Simulation summary

A surface Al atom (bonded to 8 Al, and to Ru of the adsorbate; 0.1 Å below the adsorbate-free surface's top heavy atom; one of 2 alike) beside the adsorbed product of the step RuCp2 → Ru(C5H5)* + C5H5* on clean Al(111) (adsorption density 0.91 nm⁻²) was studied in r2SCAN ΔSCF on r2SCAN+rVV10 geometries (remark: its lab check passed, but had no case like this; the product may have lower forms), where its core-level Al 2p3/2 binding energy (from the Fermi level, calibrated to one measured line) equals 72.16 eV, its core-level Al 2p3/2 binding-energy shift (relative to the substrate's own line) equals -0.49 eV, its initial-state part of the Al 2p3/2 shift (relative to the substrate's own line) equals -0.60 eV and its final-state (screening) part of the Al 2p3/2 shift (relative to the substrate's own line) equals 0.11 eV.

A surface Al atom (bonded to 5 O, and to O of the adsorbate; 1.8 Å below the adsorbate-free surface's top heavy atom) beside intact adsorbed 2,2,6,6-tetramethyl-3,5-heptanedione (enol) on amorphous Al2O3 surface at a coverage of 7.2 OH per nm² (adsorption density 0.45 nm⁻²) was studied in PBEsol ΔSCF on r2SCAN+rVV10 geometries (remark: its lab check passed, but had no case like this; one small patch, and a learned potential made the glass; the surface is metastable, as it has a lower form; its calibration, in a metal, may not carry over), where its core-level Al 2p3/2 binding energy (from the vacuum level of the adsorbate-free surface, calibrated to one measured line) equals 79.75 eV.

Within PBEsol ΔSCF on r2SCAN+rVV10 geometries, a surface Al atom (bonded to 3 N; 1.8 Å below the adsorbate-free surface's top heavy atom; one of 2 alike) beside intact adsorbed aniline on AlN(0001) with 0.75 F per top-layer Al atom (adsorption density 1.00 nm⁻²) (remark: its lab check passed, but had no case like this; the slab has an unscreened polarization field; the slab's own field lowers the top's lines by roughly 0.55 eV against the substrate's; its calibration, in a metal, may not carry over; a bond of the surface opens) is found to have a core-level Al 2p3/2 binding energy (from the vacuum level of the adsorbate-free surface, calibrated to one measured line) of 80.43 eV.